Computed values

## fcc Au, (V_Au–Sn_Au) defect complex, at the lowest point of the migration energy curve
DFT (PBEsol) results
remark: a rival form or path lies close; this method missed its lab check
lowest principal value of the elastic dipole (positive if it expands the crystal): -3.6 eV
middle principal value of the elastic dipole (positive if it expands the crystal): -2.9 eV
highest principal value of the elastic dipole (positive if it expands the crystal): -2.8 eV

## HfSiO4 in I4_1/amd, point defect Co_Hf, most stable geometry for each charge state
DD-r2SCAN results
remark: the supercell may bias an open shell's anisotropy; not checked against measurements
lowest principal value of the elastic dipole (positive if it expands the crystal) (charge 0): -9.4 eV
middle principal value of the elastic dipole (positive if it expands the crystal) (charge 0): -3.8 eV
highest principal value of the elastic dipole (positive if it expands the crystal) (charge 0): -0.4 eV